First-principles data

[PBEsol] Ni2GdO4 (I41/a), neutral O-site vacancy (V_O), 28 atoms per supercell, pure elements as reference: formation energy = 3.25 eV
[r2SCAN] PtPdF5 (C2/c), neutral Cu interstitial, 28-atom cell, from the pure elements (remark: doubtful): formation energy = -1.21 eV
[SOGGA] SnAlAu2Ba (P4/nmm), neutral Sn-on-Au antisite (Sn_Au) (9-fold site), 30 atoms per supercell, pure elements as reference (remark: doubtful: it includes the strain energy of another functional's geometry): formation energy = 0.32 eV
[PBEsol] CdK4Br6 (R-3c), neutral K-site vacancy (V_K) (6-fold site), 44 atoms per supercell, pure elements as reference: formation energy = 4.47 eV